1. Cl diffusion along the coincidence interface of Cu(111) with bcc Ta(110), matched at 14:10 surface cells, rotated by 10.2°, Ta strained by 3.1% and -2.7%: r²SCAN (remark: this method missed its lab check; an idealized interface) excess energy of Cl on a substitutional site over the most favorable Cl configuration there 0.39 eV, relative energy of the substitutional Cl–vacancy pair on Cu sites, referenced to the most stable Cl state there 0.00 eV, E(Cl interstitial or interstitialcy) − E(most stable Cl state there) 0.69 eV